First-principles data

[DFT (LDA)] Ag2CdSiSe4 (I-42m): lowest ω_opt(Γ) (< 0 if imaginary) = 27.45 cm^-1
[DFT-PBEsol] lithium niobite (LiNbO₂), biaxially strained by +1.6% in the (112̄0) plane: lowest ω_opt(Γ) (< 0 if imaginary) = 62.00 cm^-1